{"compound": "Ag3RhCo6", "space_group": "P3m1, #156", "method": "r2SCAN meta-GGA", "density of electronic states g(E) within roughly 0.2 eV on either side of the Fermi level [states/eV per atom]": 0.654, "spin polarisation in the vicinity of the Fermi level [%]": -53.63, "highest spin magnetic moment among all atomic sites [μB]": 2.018}
{"compound": "InB3NP3", "space_group": "Pm, #6", "system": "at 6 GPa", "method": "r2SCAN meta-GGA", "V/N [A^3/atom]": 12.7}
{"compound": "LiTaTe2", "space_group": "P63/mmc, #194", "method": "HSE06@PBE", "calculated E_g [eV]": 0.85}
{"compound": "ordered Sc0.5Ga0.25Al0.25N", "space_group": "I-4, #82", "system": "-1.5% uniaxial strain along [110]", "method": "DSH", "calculated E_g [eV]": 4.63}
{"compound": "Pb4GaTaO8", "space_group": "Cmmm, #65", "method": "r2SCAN meta-GGA", "mass density [g/cm^3]": 9.970, "average nearest-neighbor distance ⟨d_NN⟩ [Å]": 2.136, "a [Å]": 5.572, "lattice parameter b [Å]": 12.96, "c-axis lattice parameter [Å]": 5.567, "⟨d_NN⟩ (Pb site, 9-fold coordination) [Å]": 2.749}
{"compound": "AlBiTe", "space_group": "Pnma, #62", "method": "PBEsol+D3", "remark": "doubtful: it includes the strain energy of another functional's geometry", "heat of formation [eV per atom]": -0.18}
{"compound": "Cu2HgSiSeTe3", "space_group": "Cm, #8", "system": "Cm order with 67% unlike pairs", "method": "HSE06 hybrid DFT", "calculated E_g [eV]": 0.74}
{"compound": "CH7P7O4", "space_group": "Pc", "system": "at 4.5 GPa", "method": "HSEsol", "remark": "doubtful", "direction-averaged hole mass m_h (harmonic mean) [m0]": 1.184}